Calculated properties

compound; space group; case; theory; remark; result
rhombohedral Hf2Cr3Mn; #166; zirconium on the hafnium site (ZrHf), 1 out of 8; DFT-r2SCAN; -; substitutional energy 0.24 eV
WSnS4; P-3m1; P substituting for S (site 3 of 4), 1 in 24; HSE06+D3(BJ); doubtful; "total magnetization of the cell 0.500 μB; largest single-site spin moment (m_max) 0.149 μB"
InVO4-V; -; tungsten on the vanadium site (W_V), 1 out of 4; mTASK; -; "total magnetization of the cell 1 μB; largest single-site spin moment (m_max) 0.615 μB"
tetragonal KCdAs; #129; (100) facet, film 6.8 angstroms in thickness; DFT-PBEsol; -; ionization potential 3.46 eV
Cd5ZnS6; Pm; Li substituting for Cd (site 1 of 5), 1 in 20; DFT-HSE06; -; "computed maximum gap around the Fermi energy 2.284 eV; computed occupied-unoccupied gap 0.000 eV"
rhombohedral TiPt2Al4; #166; -; PET-OMat-S (machine-learned potential); -; bulk modulus B_0 140 GPa
tetragonal LaYSbO2; #107; (100) facet, film 5.9 angstroms in thickness; DFT-HSE06; doubtful: it includes the strain energy of another functional's geometry; surface energy γ 0.86 J m-2
MgLaSn; P63/mmc; Bi substituting for Sn, 1 in 12; DFT-r2SCAN; -; "cell length a 4.828 Å; unit cell dimension c 17.10 Å; average bond length at the dopant site (3 nearest neighbors) 2.903 Å; relative change in mean atomic volume 0.322 %"